First-principles data

The point defect Si_C[0] (next to 3 Si and 1 Sn) in SnSi4C3Ge2 (P3m1) (30-atom cell) was studied in GFN1-xTB (tight binding), where its density of states within about 0.4 eV of the Fermi energy equals 0.154 states/eV per atom.
Y7ScSi8 (Pmm2) (middle pair) was studied in HSE06 hybrid DFT, where its density of states within about 0.4 eV of the Fermi energy equals 0.410 states/eV per atom.
Within r2SCAN meta-GGA, the point defect O_i[0] in MgAgF4 (P21/c) (24-atom cell) is found to have a density of states within about 0.4 eV of the Fermi energy of 0.283 states/eV per atom.
Within DFT (PBEsol), RhCo7 (P-6m2) is found to have a density of states within about 0.4 eV of the Fermi energy of 1.103 states/eV per atom, a spin polarisation near the Fermi level of -28.06 % and a maximum local spin moment of 1.743 μB.
The point defect Pt_Ir in MoIrO6 (P4/mnc) (1 in 4) was studied in HSE06 hybrid DFT (remark: doubtful: the cell isn't fully relaxed), where its density of states within about 0.4 eV of the Fermi energy equals 0.238 states/eV per atom.
The point defect Vac_Zn[0] in Mg6ZnGa (Amm2) (32-atom cell) was studied in r2SCAN+D4, where its density of states within about 0.4 eV of the Fermi energy equals 0.346 states/eV per atom.
Li2Cd2Ti (P4/m) was studied in r2SCAN meta-GGA, where its density of states within about 0.4 eV of the Fermi energy equals 0.482 states/eV per atom, its spin polarisation near the Fermi level equals 31.23 % and its maximum local spin moment equals 1.443 μB.
The point defect In_Rh[0] in YRhPdIn (F-43m) (32-atom cell) was studied in HSE06 hybrid DFT, where its density of states within about 0.4 eV of the Fermi energy equals 0.448 states/eV per atom.
Within HSE12s, the point defect Vac_Se[0] (site 3 of 4) in Hf2TaSe4Te2 (P3m1) (36-atom cell) is found to have a density of states within about 0.4 eV of the Fermi energy of 0.326 states/eV per atom.
The point defect S_C in Ta4NbC4 (I4/m) (1 in 16) was studied in r2SCAN+rVV10, where its density of states within about 0.4 eV of the Fermi energy equals 0.333 states/eV per atom.
A neutral As vacancy (site 2 of 2) in Ti2As (P31m) (54-atom cell) was studied in TM, where its density of states within about 0.4 eV of the Fermi energy equals 0.833 states/eV per atom.
Within r2SCAN+rVV10, HfNbTe4 (P-3m1) is found to have a density of states within about 0.4 eV of the Fermi energy of 0.436 states/eV per atom.
Within HSE06 hybrid DFT, Ti3C2N (C2/m) is found to have a density of states within about 0.4 eV of the Fermi energy of 0.199 states/eV per atom.
Within N12, the point defect Ru_Ga in L21 Co2MnGa (1 in 8) is found to have a density of states within about 0.4 eV of the Fermi energy of 0.668 states/eV per atom, a spin polarisation near the Fermi level of 46.54 %, a net spin magnetic moment per cell of 36.98 μB and a maximum local spin moment of 2.750 μB.
Within HSE06 hybrid DFT, the point defect Ga_Mo (6-fold site) in Mo3B2 (P4/mbm) (1 in 18) is found to have a density of states within about 0.4 eV of the Fermi energy of 0.372 states/eV per atom.
Within DFT (PBEsol), the point defect Vac_La[0] in CaLaIr (Pnma) (24-atom cell) is found to have a density of states within about 0.4 eV of the Fermi energy of 0.618 states/eV per atom.
Within DFT (PBEsol), AgFeAsO4 (I-4) is found to have a density of states within about 0.4 eV of the Fermi energy of 0.232 states/eV per atom, a spin polarisation near the Fermi level of -91.99 % and a maximum local spin moment of 3.365 μB.
Ca3ZnN (Pm-3m) was studied in vdW-DF, where its density of states within about 0.4 eV of the Fermi energy equals 0.676 states/eV per atom.
Si substituting for Ga (5-fold site) in Y3Au7Ga4 (P-1) (1 in 8) was studied in HSE06 hybrid DFT, where its density of states within about 0.4 eV of the Fermi energy equals 0.381 states/eV per atom.
Within HSE06 hybrid DFT, a neutral Ti vacancy in Ti2TaAl3 (Cmmm) (36-atom cell) is found to have a density of states within about 0.4 eV of the Fermi energy of 0.520 states/eV per atom.
A neutral Al interstitial in CaPd4Al6 (P-6m2) (33-atom cell) was studied in r2SCAN meta-GGA, where its density of states within about 0.4 eV of the Fermi energy equals 0.301 states/eV per atom.
The point defect Co_Mo[0] in MoIr2Co (I4/mmm) (32-atom cell) was studied in DFT (PBEsol), where its density of states within about 0.4 eV of the Fermi energy equals 1.013 states/eV per atom, its spin polarisation near the Fermi level equals -14.04 %, its net spin magnetic moment per cell equals 10.63 μB and its maximum local spin moment equals 1.275 μB.
Sc2ZrO (Cmmm) was studied in DFT (PBEsol), where its density of states within about 0.4 eV of the Fermi energy equals 0.908 states/eV per atom.
In substituting for Sn (site 2 of 2) in CuGaSn2O6 (R3) (1 in 8) was studied in DFT (PBEsol), where its density of states within about 0.4 eV of the Fermi energy equals 0.594 states/eV per atom.
The point defect Hf_Ta (next to 8 W) in Ta4W3Ir (Pmmm) (4.17% Hf) was studied in TM, where its density of states within about 0.4 eV of the Fermi energy equals 0.534 states/eV per atom.
The point defect Pd_Co (site 2 of 4) in Zr3Co8In (P3m1) (1 in 24) was studied in r2SCAN meta-GGA, where its density of states within about 0.4 eV of the Fermi energy equals 0.957 states/eV per atom, its spin polarisation near the Fermi level equals -41.63 %, its net spin magnetic moment per cell equals 30.66 μB and its maximum local spin moment equals 1.757 μB.
Within HSE06 hybrid DFT, the point defect P_Ge (site 2 of 7) in ordered Sn0.1875Ge0.4375Si0.375 (Cm) (1 in 14) (remark: doubtful) is found to have a density of states within about 0.4 eV of the Fermi energy of 0.142 states/eV per atom.
The point defect Ta_Ir in NbIr (P4/mmm) (1 in 16) was studied in r2SCAN+SOC, where its density of states within about 0.4 eV of the Fermi energy equals 0.696 states/eV per atom.
The point defect Al_Ge in Hf2PdGe2 (P4/mbm) (1 in 12) was studied in HSE06 hybrid DFT, where its density of states within about 0.4 eV of the Fermi energy equals 0.285 states/eV per atom.
Within SG4, Ge substituting for Si (next to 3 Co, 5 Hf and 1 Si) in Hf2CoSi2 (C2/m) (1 in 12) is found to have a density of states within about 0.4 eV of the Fermi energy of 0.596 states/eV per atom.
Sc2Pt3Sn (P-3m1) was studied in HSE03, where its density of states within about 0.4 eV of the Fermi energy equals 0.411 states/eV per atom.
The point defect Vac_Nb[0] (next to 10 Nb and 4 Ti) in TiNb2Mo3 (Cmm2) (24-atom cell) was studied in DFT (PBEsol), where its density of states within about 0.4 eV of the Fermi energy equals 0.924 states/eV per atom.